Calculations on Cl/1H-WSe2 (one Cl atom, free-standing monolayer, one top-side V_Se) with RPBE-D3(0) on r2SCAN+rVV10 geometries (remark: r2SCAN+rVV10 missed the one such barrier measured; bonds of the sheet break open; the atom probably desorbs more easily than it passes; partly strain, at r2SCAN+rVV10's lattice constant) yield an activation energy for crossing the sheet downward from its landing site of 6.72 eV and a barrier to pass through the sheet from where it lands, from below of 5.25 eV.
Calculations on single Zr atom on free-standing ML 1T-PtS2 with a top-bottom S vacancy pair at the shortest possible separation with RPBE on r2SCAN+rVV10 geometries (remark: not checked against measurements; may not be converged; the empty opening is metastable; a trap on the path costs more to leave; leaving the opening costs more) yield a through-sheet diffusion barrier from where the atom lands of 0.09 eV.
Calculations on one Sr atom on free-standing monolayer 1H-MoS2 with three empty S columns about one ring with RPBE on r2SCAN+rVV10 geometries (remark: not checked against measurements) yield a through-sheet diffusion barrier from where the atom lands of 5.12 eV.
Calculations on one Pt atom on free-standing monolayer 1H-MoS2 with one S vacancy in the top face, under 4% biaxial tensile strain with r2SCAN+rVV10 (remark: not checked against measurements) yield a through-layer migration barrier for an atom landing on the upper face, relative to its landing site of 3.79 eV and a penetration barrier from below, relative to the landing site of 0.95 eV.
Calculations on lone rhenium adatom on suspended monolayer 1H-MoTe2 with a molybdenum monovacancy with rev-vdW-DF2 on r2SCAN+rVV10 geometries (remark: not checked against measurements; a trap on the path costs more to leave; leaving the opening costs more) yield a through-sheet diffusion barrier from where the atom lands of 0.41 eV.
With RPBE-D3(0) on r2SCAN+rVV10 geometries, we obtain for one Se atom on free-standing monolayer 1H-WS2 with two S vacancies, one in each face and as close as they can be (remark: r2SCAN+rVV10 missed the one such barrier measured; bonds of the sheet break open; assumes that the spin changes freely; partly strain, at r2SCAN+rVV10's lattice constant) a permeation barrier across the sheet relative to the landing site of 4.47 eV.
Calculations on one Nb atom on free-standing monolayer 1T-PtSe2 with one Pt vacancy with RPBE on r2SCAN+rVV10 geometries (remark: not checked against measurements; may not be converged; a trap on the path costs more to leave; from below, a trap on the path costs more to leave) yield a through-layer migration barrier for an atom landing on the upper face, relative to its landing site of 0.34 eV and a penetration barrier from below, relative to the landing site of 3.79 eV.
Calculations on single Zn atom on freestanding monolayer 1H-WSe2 with one W and three adjacent Se atoms removed from the upper face with rev-vdW-DF2 on r2SCAN+rVV10 geometries (remark: not checked against measurements; leaving the opening costs more) yield a through-layer migration barrier for an atom landing on the upper face, relative to its landing site of 0.36 eV and a penetration barrier from below, relative to the landing site of 0.19 eV.
With HSE06+rVV10 on r2SCAN+rVV10 geometries, we obtain for one Ta atom on free-standing pristine monolayer h-BN, at 6% biaxial tension (remark: not checked against measurements; assumes that the spin changes freely) a through-sheet diffusion barrier from where the atom lands of 1.67 eV.
With HSE06+rVV10 on r2SCAN+rVV10 geometries, we obtain for single Sc atom on free-standing ML 1T-HfS2 with a top-bottom S vacancy pair at the shortest possible separation (remark: not checked against measurements) a through-sheet diffusion barrier from where the atom lands of 1.80 eV.
With RPBE on r2SCAN+rVV10 geometries, we obtain for one Pb atom on free-standing monolayer 1H-MoSe2 with O in place of one Se of the upper face (remark: not checked against measurements; assumes that the spin changes freely) a through-layer migration barrier for an atom landing on the upper face, relative to its landing site of 5.25 eV and a penetration barrier from below, relative to the landing site of 5.17 eV.
Calculations on Hf adatom on free-standing 1H-WSe2 monolayer with a WSe_6 vacancy, one W removed with all six nearest Se with r2SCAN+rVV10 (remark: not checked against measurements; may not be converged; the empty opening is metastable; leaving the opening costs more) yield a through-sheet diffusion barrier from where the atom lands of 0.10 eV.